Computed values

Q: What does MACE-MPA-0 (machine-learned potential) give for the Re-Fe-Co compound Re<sub>3</sub>FeCo<sub>4</sub> (I4/mmm)?
A: The elastic Debye temperature is 457.6 K.